Calculated properties

* gas-phase dissociative electron attachment e⁻ + MgCp(NHMe) → MgCp⁻ + NHMe: ωB97M-V//ωB97X-D3(BJ) (remark: not checked against measurements) thermochemical threshold energy at 0 K 2.18 eV
* the aqueous cleavage of the Si-O bond of SiF3-OSO2OH (a cluster model of SiO2 in sulfuric acid) by HF2⁻, 3 further explicit waters, etchant at 1 mol/L, associative path: r2SCAN-D4/SMD//B3LYP-D4 (remark: this method missed its lab check) Gibbs energy barrier at 25 °C (largest rise from the reactants or any minimum reached first) 19.0 kJ/mol, log10 of the Eyring rate per bond in s⁻¹ (25 °C, 1 mol/L of etchant) 9.5
* amorphous In-Ga-Zn oxide (In:Ga:Zn = 3:1:1), In atom (neighbours O at 2.04, 2.12, 2.23, 2.25 and 2.46 Å; H at 1.96 Å; nearest metal Ga at 3.00 Å; 1.96 Å from the defect) at interstitial H (charge -1; as H on metal; nearest metals In at 2.0 Å, In at 2.0 Å, In at 2.8 Å, In at 2.9 Å and In at 3.0 Å): r2SCAN ΔSCF (remark: not checked against measurements; a learned potential made the glass; usually not the lowest form at this charge; includes a lasting rearrangement of the glass; without the cell's charged background, about 0.2 eV higher per unit of positive charge) core-level In 3d binding-energy shift (relative to its element's mean in the defect-free film) -0.26 eV
* fluorinated α-Al2O3(0001), with 15.3 bridging F per nm², after replacing 2.2 O per nm² by 2 F each, reaction O(surface) + 2 HF(g) → 2 F(surface) + H2O(g), 1.37 nm² cell: r2SCAN+rVV10 (remark: not checked against measurements; a rebuilt layer, which a real surface needn't reach) mean reaction energy (from zero up to this coverage) -0.62 eV, mean reaction energy (from 1.5 per nm² up to this coverage) -1.52 eV
* polar dissociation of an isolated CrOF molecule to CrF⁺ and O⁻ by electron impact: r2SCAN-D4//ωB97X-D3(BJ) (remark: not checked against measurements) thermochemical threshold energy at 0 K 12.24 eV
* bare Mo(110), reaction MoOCl4 → MoOCl3* + Cl* at a full inhibitor layer of pyridine (bound by pyridine → C5H4N* + ½ H2; 4.6 per nm²), less one molecule per cell,, 1.54 nm² cell: rev-vdW-DF2//r2SCAN+rVV10 (remark: not checked against measurements; from a constrained structure, not a true saddle; the inhibitors move aside, over an unknown barrier) transition-state energy (relative to the separated reactants) -3.19 eV
* transition state of the gas-phase protolysis Ru(CH3)Cp(CO)2 + HI → RuCpI(CO)2 + CH4, singlet-state reaction: ωB97X-D3(BJ) H-C distance (forming bond) 1.45 Å, H-C Mayer bond order (forming bond) 0.29
* (001)-oriented SrRuO₃/P4mm-PbTiO₃/SrRuO₃ heterostructure with SrO-terminated electrodes under short-circuit boundary conditions, 13 cation planes thick, ending in TiO2, cubic perovskite SrRuO3 strained to fit the film, abrupt single-domain model, polarity named as it started, at the interface that the polarization points toward: r2SCAN+rVV10 (remark: not checked against measurements; the film lost most of its polarization as it relaxed) distance from the film's outermost cations to the electrode's first plane 1.92 Å, buckling of the electrode's first plane 0.08 Å, Bader charge of the nearer half of the electrode 0.87 e/nm², mean Bader charge of the film's outermost O -1.29 e, greatest height of the film's O beyond its outermost cations -0.04 Å
* Si0.5Ge0.5(100)-(2×1), with one H on each dimer atom, etch step (*Ge)2(*GeH)SiH + H2O(g) → (*Ge)(*GeH)SiH(OH) + *GeH (H2O breaking the Si-Ge back bond), at the Si that starts bonded to H at 1.49, Ge at 2.38, Ge at 2.39 and Ge at 2.45 Å, whose 2.39 Å bond breaks, 1.22 nm² cell: transition-state theory on HSE06-D3(BJ)//r2SCAN+rVV10 (remark: r2SCAN+rVV10 missed its lab check on barriers; one random arrangement of the alloy) log10 of the rate of crossing the barrier in s⁻¹ (from the gas at 1 Torr, per free site, 25 °C) -18.5, log10 of the rate of crossing the barrier in s⁻¹ (from the gas at 1 Torr, per free site, 250 °C) -9.7, log10 of the rate of crossing the barrier in s⁻¹ (from the gas at 1 Torr, per free site, 600 °C) -4.8, log10 of the rate constant of crossing the barrier in s⁻¹ (from the adsorbed state, 25 °C) -13.1, log10 of the rate constant of crossing the barrier in s⁻¹ (from the adsorbed state, 250 °C) -3.1
* LiPt7 in Fm-3m: RPBE (remark: not checked against measurements) product ρλ of resistivity and mean free path (constant mean free path) 5.47 ×10⁻¹⁶ Ω m²
* interstitial C near the interface of SiO2 on 4H-SiC(11-20), 0.9 Å into the amorphous SiO2 from interface 1, bonded to 1 C + 1 O at charge +2, bonded to 1 O at charge -2: HSE06 (remark: one site in one model; a metastable level; includes a wider rearrangement of the stack; this method missed its lab check) transition level above valence band of 4H-SiC (+2/+1) 0.87 eV, transition level below conduction band of 4H-SiC (+2/+1) 2.26 eV, transition level above valence band of amorphous SiO2 (+2/+1) 3.26 eV, transition level below conduction band of amorphous SiO2 (+2/+1) 4.21 eV
* the reaction SiCl2CH3* → CH3* + SiCl2* on Ni-terminated δ-Ni2Si(100) (axes b < a < c): r2SCAN+rVV10//rev-vdW-DF2 (remark: not checked against measurements) reaction energy (each species adsorbed separately) 0.52 eV
* slab model of the tetragonal HfO₂ (112) surface (P42/nmc, free-standing, 8 cation layers), indexed with a = 3.6 Å, b = 3.6 Å, c = 5.2 Å, coverage of 1 HCl per 36 Å² on each surface: LDA on r2SCAN+rVV10 geometries (remark: not checked against measurements; it may have no barrier to the lower form; only metastable) surface energy (mean of both faces, relative to the crystal and free HCl at 0 K) 0.7 J/m², energy relative to the bulk monoclinic (P21/c) phase and free HCl at 0 K 311.7 meV per cation, energy change from the bare film (per HCl taken up, negative if favorable) -2.764 eV
* amorphous InGaZnO4 of low density (5.24 g/cm³), O atom (bonded to 1 In, 1 Ga and 1 Zn at 1.81 to 2.09 Å), defect-free, quenched sample 5: HSE06 on r2SCAN geometries (remark: such values missed their lab check; a learned potential made the glass) quadrupole coupling C_Q of ¹⁷O 4.39 MHz
* the 180° domain wall on (11-20) in wurtzite Al0.667Sc0.167Y0.167N, the armchair inversion boundary, one random arrangement of 240 sites: r2SCAN+rVV10 mean bond length of Al (inside a domain) 1.922 Å, mean bond length of Sc (inside a domain) 2.092 Å, mean bond length of Y (inside a domain) 2.268 Å, mean bond length of Al (at the wall) 1.916 Å, mean bond length of Sc (at the wall) 2.089 Å, mean bond length of Y (at the wall) 2.282 Å
* C2H2 adsorbed on Si(100)-(2×1), with one Cl on each dimer atom, coverage 0.85 per nm², intact: HSE06-D3//r2SCAN+rVV10 (remark: not checked against measurements; at best metastable, as a reacted form is lower in r2SCAN+rVV10) adsorption energy (negative if bound) -0.16 eV
* beta-Si₃N₄, complex of a H interstitial and a C dopant on a Si site (Hᵢ–C(Si)), total magnetic moment 0 μB for q = +1 and 1 μB for q = 0: HSE06 (remark: one charge is never the lowest (negative U)) transition level above valence band (+1/0) 2.96 eV, transition level below conduction band (+1/0) 2.81 eV
* cleavage of the Si-N bond in SiF₃-NHSiH₃ (a Si3N4 model cluster) by aqueous F⁻, 1 further explicit water, etchant at 1 mol/L, associative path: r2SCAN-D4/SMD//B3LYP-D4 (remark: this method missed its lab check; with so few waters the separated reactants lie too high, so the etchant seems too reactive) Gibbs energy of the reactant complex relative to the separated reactants (25 °C) -4.7 kJ/mol, Gibbs energy of the first transition state relative to the separated reactants (Si-F forms, 25 °C) 2.4 kJ/mol, Gibbs energy of the first intermediate relative to the separated reactants (adduct, 25 °C) -77.6 kJ/mol, Gibbs energy of the second transition state relative to the separated reactants (Si-O forms and H transfer, 25 °C) -18.0 kJ/mol, Gibbs energy of the second intermediate relative to the separated reactants (adduct, 25 °C) -88.6 kJ/mol, Gibbs energy of the third transition state relative to the separated reactants (Si-N breaks, 25 °C) -73.2 kJ/mol
* gaseous MoH(CH3)Cp(CO)(NO): ωB97X-D3(BJ) dipole moment 3.48 D
* a single Ru adatom at a B step (with a triangular microfacet), with Si in every third site of its edge, of Ru(0001): PBEsol (remark: the same calculation in r2SCAN+rVV10 missed its lab check on metal adatoms; functionals disagree on its spin; the added element's arrangement is assumed) adsorption energy at the step's foot, from the free atom (negative if bound) -6.759 eV
* gaseous Mo(CO)2, name: dicarbonylmolybdenum: ωB97M-V//ωB97X-D3(BJ) Mo 4d share of the extra electron's orbital in the relaxed anion 77 %, O 2p share of the extra electron's orbital in the relaxed anion 11 %, C 2p share of the extra electron's orbital in the relaxed anion 11 %, root-mean-square radius of the extra electron's orbital in the relaxed anion 1.6 Å
* Ni/Si-terminated NiSi(010) surface with an adsorbed CH layer (lattice constants b < a < c), periodic surface cell of 1.16 square nanometres: rev-vdW-DF2 (remark: the surface itself rearranges; lies above a mixture of thinner and denser layers in rev-vdW-DF2) work function (11.3 per nm²) 4.00 eV, mean Bader charge per adsorbate (11.3 per nm²) -1.37 e
* clean copper (111) versus OH-terminated amorphous HfO₂ (6.7 OH/nm²), initial uptake of (cyclopentadienyl)tris(dimethylamido)hafnium after the inhibitor bis(dimethylamino)dimethylsilane (100 Pa; a full layer wherever it stays), precursor pressure at the surface 10 Pa: transition-state theory on optB88-vdW//r2SCAN+rVV10 (no better than guessing on published processes) (remark: r2SCAN+rVV10 missed its lab check on sticking probabilities; first steps on ideal surfaces, not a film's selectivity; one patch of a glass that a learned potential made; this approach missed its lab check on selectivity; uptake on Cu(111) may be too high; uptake on HfO2 is rough) log10 of the uptake rate on Cu(111) over that on HfO2 (150 °C) 24.5, log10 of the uptake rate on Cu(111) over that on HfO2 (250 °C) 21.2, log10 of the uptake rate on Cu(111) over that on HfO2 (350 °C) 18.7
* loss of OH⁺ from gaseous WF₄(OH)⁺ to leave neutral WF₄: ωB97M-V//ωB97X-D3(BJ) (remark: not checked against measurements) dissociation energy at 0 K 8.27 eV